With r²SCAN+U, we obtain for VNa2HO2 (C2/m, No. 12) a computed E_g^dir of 1.55 eV. Calculations on ordered Ga0.25Al0.75P (P-43m, No. 215) with HSE06 yield a computed E_g^dir of 2.31 eV, a density of 2.78 g cm⁻³ and an E_compound − E_competing phases of 3 meV/atom. Calculations on SnYNaTe3 (Imm2, No. 44) with HSE06 yield a computed E_g^dir of 1.71 eV. Calculations on LiSiC2 (P-4n2, No. 118) with r2SCAN yield a computed E_g^dir of 2.29 eV. With r2SCAN, we obtain for AlScNa2S4 (P2/m, No. 10) a computed E_g^dir of 2.29 eV. Calculations on AlZnLaP2O (P63mc, No. 186) with HSE06 yield a computed E_g^dir of 2.85 eV, a density of 4.42 g cm⁻³ and an E_compound − E_competing phases of 45 meV/atom. With HSE06, we obtain for HfScBeLuO6 (P21, No. 4) a computed E_g^dir of 5.90 eV. With r2SCAN, we obtain for YMgIn3SnN6 (P3) a computed E_g^dir of 1.11 eV. With r²SCAN+U, we obtain for MoIn3F6 (Fm-3m, No. 225) a computed E_g^dir of 1.92 eV. With HSE06, we obtain for OsTiYO6 (P312, No. 149) a computed E_g^dir of 2.75 eV, a computed band gap with SOC of 2.46 eV, a density of 6.40 g cm⁻³ and an E_compound − E_competing phases of 3 meV/atom. With HSE06, we obtain for Zn2HgSe3 (Cc, No. 9) a computed E_g^dir of 1.39 eV and a computed band gap with SOC of 1.26 eV. Calculations on Ta2HgBa3O9 (P-3m1, No. 164) with r2SCAN yield a computed E_g^dir of 3.89 eV. Calculations on ordered RbNaSnSbBr0.5Cl0.5 (P-3m1, No. 164) with HSE06+D3 yield a computed E_g^dir of 1.73 eV and an E_compound − E_competing phases of 22 meV/atom. With HSE06, we obtain for Be2MgTe3 (Cc, No. 9) a computed E_g^dir of 3.10 eV. With HSE06, we obtain for InSmN2 (R-3m, No. 166) (remark: 4f levels left out) a computed E_g^dir of 2.54 eV and a computed band gap with SOC of 2.34 eV. Calculations on SnTiO4 (Cmmm, No. 65) with HSE06 yield a computed E_g^dir of 3.40 eV. With HSE06, we obtain for BiDyO3 (R3c, No. 161) (remark: 4f levels left out) a computed E_g^dir of 4.70 eV. With HSE06, we obtain for ZnMgSrN2 (P-3m1, No. 164) a computed E_g^dir of 2.00 eV. Calculations on ordered In0.2Al0.8P (I-4, No. 82) with HSE06 yield a computed E_g^dir of 2.78 eV, a computed band gap with SOC of 2.33 eV, a density of 2.93 g cm⁻³ and an E_compound − E_competing phases of 3 meV/atom. With HSEsol, we obtain for Al4MgTe7 (Imm2, No. 44) a computed E_g^dir of 1.57 eV and a density of 4.49 g cm⁻³. Calculations on CdBrCl (R3m) with HSE06+D3 yield a computed E_g^dir of 4.30 eV, a density of 4.77 g cm⁻³ and an E_compound − E_competing phases of 6 meV/atom. With HSE06+D3, we obtain for SF7B (Cmc21, No. 36) a computed E_g^dir of 7.83 eV, a density of 2.05 g cm⁻³ and an E_compound − E_competing phases of 8 meV/atom. Calculations on Cd2CuTlAs2Se6 (I-42m, No. 121) with HSE06 yield a computed E_g^dir of 1.80 eV. With B3LYP, we obtain for AlLi2BTe4 (I-4, No. 82) a computed E_g^dir of 3.34 eV, a computed band gap with SOC of 2.92 eV, a density of 4.21 g cm⁻³ and an E_compound − E_competing phases of 107 meV/atom.